First-principles data

Formula, Space group, System, Method, Remark, Result
niobium tin sulfide (Nb₃SnS₆), "P6₃22, hexagonal", "vanadium atom occupying a Nb lattice site (site 2 of 2), 1/12 substitution", MACE-MPA-0 (machine-learned potential), -, substitution energy 1.01 eV
Pb7 Se6 Te1, "P1̄, triclinic", -, r²SCAN, -, lattice constant a 6.241 Å; lattice parameter b 7.630 Å; c 9.847 Å
TiMn4Ga, F-43m, -, r²SCAN, -, lattice constant a 6.613 Å; crystallographic density D_x 7.747 g cm⁻³; ⟨d_NN⟩ 2.465 Å; average distance from Ga to its 16 nearest neighbors 2.771 Å
indium gallium aluminum telluride (In₂GaAlTe₄), "I4̄2m, tetragonal", "(100)-oriented surface, 16.6 Å thick layer", HSE06, "doubtful: the cells may differ in a second way, such as a distortion that only some of them made, so their differences needn't come from the stated change", calculated band gap 0.66 eV
Hf1 S1 Te1, "P3̄m1, trigonal", "Sb atom occupying a Te lattice site, 1/8 substitution", rVV10, doubtful, substitution energy 1.25 eV
Hf2O, P42/mnm, -, r²SCAN, doubtful, atomic volume 15.4 Å³ per atom
YCoGe, P4/nmm, "Zr substituting for Y, 1 in 8", PBEsol, -, density of states within about 0.4 eV of the Fermi energy 0.909 states/eV per atom
scandium telluride (Sc₂Te₃), "R3̄, rhombohedral", "(112̄0)-oriented surface, 7.0 Å thick layer", EV93, -, conduction band minimum below the vacuum level 4.13 eV
Ru-Co compound Ru₄Co₅, "I4/mmm, tetragonal", -, HSEsol, doubtful, atomic volume 12.2 Å³ per atom
tantalum niobium vanadium carbide (TaNb₃V₂C₃), "P3m1, trigonal", "neutral missing vanadium atom (site 1 of 2), calculated in a cell of 36 atoms", r²SCAN, -, density of states within about 0.4 eV of the Fermi energy 0.495 states/eV per atom
Zr-Ru-Fe compound Zr₅RuFe₄, "P4/mmm, tetragonal", "(110)-oriented surface, 4.5 Å thick layer", HSE06, -, work function φ 3.82 eV
face-centered cubic Au, -, "substitutional W impurity, 1/27 substitution", HLE17, -, density of states within about 0.4 eV of the Fermi energy 0.439 states/eV per atom
hexagonal diamond Si, -, "substitutional Cd impurity, 1/48 substitution", PBEsol, doubtful, net spin magnetisation per cell 0.495 μ_B; highest spin magnetic moment among all atomic sites 0.034 μ_B
Ni-Cu compound Ni₄Cu₅, "I4/mmm, tetragonal", "(101)-oriented surface, 9.5 Å thick layer", r2SCAN+rVV10, -, work function φ 4.61 eV
Y-Au-Zn compound Y₄Au₃Zn, "P4/mmm, tetragonal", -, r²SCAN, -, lattice constant a 3.582 Å; c 14.29 Å
Co-Pt compound Co₃Pt, "I4/mmm, tetragonal", -, MACE-MPA-0 (machine-learned potential), -, VRH shear modulus G 114.4 GPa; modulus of elasticity (Hill average) 292.7 GPa; elastic modulus C11 328.5 GPa; elastic modulus C12 169.4 GPa; elastic modulus C13 164.9 GPa; elastic modulus C33 336.4 GPa